Simulation summary

Cr2VS4 [C2/m] by r²SCAN -> maximum on-site magnetic moment 2.61 μ_B, net magnetization 0.00 T, energy gain of the FM state over the most stable alternative spin configuration -101 meV per magnetic atom
TiCu3LiS4 [P-43m] by GGA-PBE -> magnetization M 0.00 μB per atom
Al3TaZr2Hf [P-6m2] by r²SCAN -> cell volume per atom 18.6 Å³/atom
Co5Fe2Ti [P4/mmm] by r²SCAN -> maximum on-site magnetic moment 3.06 μ_B, net magnetization 1.74 T, absolute DOS spin polarization at EF 59 %, energy gain of the FM state over the most stable alternative spin configuration 162 meV per magnetic atom
GeP [I4mm] by r²SCAN+rVV10 -> heat of formation 0.08 eV atom⁻¹; vs measured: GeP (C2/m): formation enthalpy = -21 kJ/mol (298.15 K)
Th5Gd2Ba3As10 [R-3m] by r²SCAN+rVV10 -> heat of formation -1.62 eV atom⁻¹
GaCo2MnTi2 [R-3m] by r²SCAN -> volumetric mass density 6.95 g/cm³, decomposition energy ΔEd (compound minus competing phases) 148 meV/atom, crystal binding energy relative to isolated atoms 4.43 eV atom⁻¹, electronic density of states at the Fermi level N(EF) 0.70 per eV per atom
Ni2LiH3 [C2/c] by r²SCAN -> heat of formation -0.18 eV atom⁻¹